First-principles data

c-In₂O₃, Bi substituting for In, net charge 0, at the In lattice position having 6 O atoms 2.13 to 2.23 Å away | r2SCAN | q_Bader(In) for one atom 5.1 Å from the defect center 1.93 e